crystal & space group & system & functional & E$_{form}$ [eV/atom] \\
\hline
SnMoSe$_5$ & P1 & - & r2SCAN+rVV10 & -0.45 \\
Mn$_3$MoN$_4$ & Pnma & - & DFT-r2SCAN & -0.55 \\
CoGa$_2$Se$_3$ & P$\bar{3}$m1 & - & r2SCAN+rVV10 & -0.51 \\
CaCeBiAuO$_6$ & P2/m & - & DFT-PBEsol & -2.04 \\
CaBi2SnO8 & P-1 & - & DFT-r2SCAN & -1.54 \\
Re4Mn & R-3m & - & DFT-r2SCAN & 0.03 \\
La$_3$MoN$_5$ & P4/ncc & NSP calculation & DFT-r2SCAN & -1.41 \\
YRuGaSb$_3$ & P1 & NSP calculation & r2SCAN+rVV10 & -0.35 \\